First-principles data

| compound | system | functional | remark | result |
|---|---|---|---|---|
| interstitial O near the interfaces of the Si(001)/SiO<sub>2</sub>/Hf<sub>0.5</sub>Zr<sub>0.5</sub>O<sub>2</sub> stack | 1.5 Å into the amorphous SiO2 from interface 2, the first interface of SiO2 with Hf0.5Zr0.5O2, bonded to 1 O + 1 Si at charge 0, bonded to 2 Si at charge -2 | HSE06 | one site in one model; the defect moves or rebonds away from this site; not converged with the cell's size; its depth differs with its charge; this method missed its lab check | Hubbard U of the defect level, U_eff, with q = -1 as the middle charge state -1.15 eV |
| O interstitial near the Al<sub>2</sub>O<sub>3</sub>/Al<sub>0.25</sub>Ga<sub>0.75</sub>N(0001) interface | 4.8 Å into the Al0.25Ga0.75N from interface 1, the Ga face, (0001), of Al0.25Ga0.75N against Al2O3, bonded to 2 Al + 2 Ga at charge +2, bonded to 3 Al at charge -2 | HISS | one site in one model; includes a wider rearrangement of the stack; the defect moves or rebonds away from this site; the same calculation in HSE06 missed its lab check | Hubbard U of the defect level, U_eff, with q = +1 as the middle charge state -0.42 eV; Hubbard U of the defect level, U_eff, with q = 0 as the middle charge state 2.82 eV; Hubbard U of the defect level, U_eff, with q = -1 as the middle charge state -1.22 eV |
| C interstitial near the Al<sub>2</sub>O<sub>3</sub>/4H-SiC(0001) interface | 0.7 Å into the amorphous Al2O3 from interface 1, the Si face, (0001), of 4H-SiC against Al2O3, bonded to 1 C + 3 Si at charge +2, bonded to 4 Si at charge -2 | HSE06 | one site in one model; includes a wider rearrangement of the stack; the defect moves or rebonds away from this site; not converged with the cell's size; this method missed its lab check | Hubbard U of the defect level, U_eff, with q = -1 as the middle charge state -1.10 eV |
| vacant Ge site near the interface between a SiO<sub>2</sub> layer and the underlying Si<sub>0.5</sub>Ge<sub>0.5</sub>(001) held at the in-plane lattice constant of Si | Si<sub>0.5</sub>Ge<sub>0.5</sub> side of interface 2, d = 4.9 Å, NN = 2 Ge + 2 Si | TASK | one site in one model; not converged with the cell's size; the same calculation in HSE06 missed its lab check | Hubbard U of the defect level, U_eff, with q = 0 as the middle charge state 0.43 eV |